Within HISS + one-dimensional multiphonon theory with HSE06 coupling, the Cu_i defect in m-HfO2 (spin state with total moment 1 μB for defect charge 0 and 0 μB for defect charge -1) (remark: one charge is never the lowest (negative U); such values missed their lab check badly, and real capture can be far faster) is found to have an electron capture cross section by direct multiphonon emission at 300 K for the defect in charge state 0 of 2.6e-14 cm².